Simulation summary

Crystal  Symmetry  System  Theory  Calculated band-gap energy [eV]
CO2 (carbon dioxide)  Pnma, no. 62  at a pressure of 1 GPa  DD-RSH-CAM  12.17
Na2TlInCl4  Imma, no. 74  -  LDA  2.42
YScZr6Cu4  Amm2, no. 38  -  HSE06  0.00
Fe2CoNiGe8  Immm, no. 71  -  AM05  0.00
BeP2 (beryllium diphosphide)  P21/c, no. 14  at a pressure of 2.5 GPa  LDA  0.89
In2TeS  Ima2, no. 46  -  r2SCAN+rVV10  0.15
TiNb3CrN5  Imm2, no. 44  -  SCAN+rVV10  0.00
CsRbH2  P4/mmm, no. 123  +2.4% biaxial strain parallel to (110)  PBEsol+D3(BJ)  2.36